W(CO)6 adsorbed on α-quartz SiO2(0001) with 9.7 geminal silanols per nm², coverage 0.70 per nm², intact
functional: r2SCAN+rVV10
smallest interatomic distance between non-bonded adsorbate W and surface O atoms: 3.88 Å